Calculated properties

A neutral Ga-on-P antisite (site 6 of 8) in In4Ga3AlP8 (Pm) (32-atom cell) was studied in r²SCAN+D3(BJ)-ATM, where its theoretical largest gap near E_F equals 0.569 eV and its theoretical energy gap between occupied and unoccupied states equals 0.000 eV. Within r²SCANh, an Au-on-Cu substitution in MgCu2F8 (I422) (1 of 8 replaced) is found to have a theoretical largest gap near E_F of 2.004 eV and a theoretical energy gap between occupied and unoccupied states of 2.004 eV. Within r2SCAN meta-GGA, a neutral Ga monovacancy (site 1 of 6) in Ga6N4PAs (P3m1) (36-atom simulation cell) (remark: doubtful: the moment doesn't fit the electron count, so bands are partly filled on this k-mesh) is found to have a total spin magnetic moment of the cell of 1.753 Bohr magnetons and a maximum local spin moment of 0.380 Bohr magnetons. Within r2SCAN meta-GGA, a neutral Zn-on-La antisite in La2AgZn4Ge3 (P-4m2) (30-atom cell, from the pure elements) is found to have a formation energy E_f of 3.65 eV. Within HISS, CrFe5Ni6 (C2/m) is found to have a DOS within ~0.4 eV of E_F of 0.303 states/eV per atom, an electron spin polarization in an energy window around E_F of -34.64 % and a maximum local spin moment of 3.343 Bohr magnetons. Within DFT (PBEsol), P substituting for S (site 3 of 5) in a sheet of Hf2Zr2S5Te3 (1 in 15) is found to have a DOS within ~0.4 eV of E_F of 0.159 states/eV per atom. Within r2SCAN meta-GGA, a Te-on-As substitution in BiAsSe (Pnma) (1 of 8 replaced) is found to have a ΔE_sub of 0.17 eV. A neutral Ge vacancy (5-fold site) in Ca2Cu4AlGe3 (P-4m2) (30-atom cell) was studied in r2SCAN meta-GGA, where its mean outward relaxation of the nearest neighbours around the defect equals 0.017 angstrom and its largest host-atom relaxation distance equals 0.180 angstrom. HfZrN2 (C2/m) was studied in SevenNet-0 (machine-learned potential), where its lowest zone-center optical phonon frequency (negative if imaginary) equals 112.7 cm⁻¹. Within r2SCAN meta-GGA, MnFePd3Ni3 (P4mm) is found to have an a-axis lattice constant of 3.756 angstrom, a unit-cell edge length c of 7.312 angstrom, a mass density of 9.759 g/cm3, a mean nearest-neighbour distance of 2.561 angstrom and an average bond length from Mn to its 12 closest atoms of 2.613 angstrom. Nb2Mn3Ge (P63/mmc) was studied in PET-OMat-S (machine-learned potential), where its heat of formation equals -0.31 eV atom⁻¹. A Pt-on-Pd substitution in PdAu7 (Fm-3m) (1 of 4 replaced) was studied in r2SCAN meta-GGA, where its DOS within ~0.4 eV of E_F equals 0.264 states/eV per atom. Within HSE06 hybrid DFT, a Sn-on-Sb substitution (site 1 of 3) in In3Al2As2Sb3 (R3m) (dopant: Sn, 11.1%) (remark: doubtful) is found to have a total spin magnetic moment of the cell of 0.007 Bohr magnetons and a maximum local spin moment of 0.000 Bohr magnetons. Nb substituting for Ta in Ta3Mn (Pm-3n) (1 in 24) was studied in PET-OMAD-S (machine-learned potential), where its ΔE_sub equals 0.06 eV. CaMg3Zn (P21/m) was studied in PET-MAD-S 1.6 (machine-learned potential), where its V/N equals 24.3 Å³ per atom. Within HSE06 hybrid DFT, MgHfZrPd (P4mm) is found to have a theoretical electronic band gap of 0.00 eV.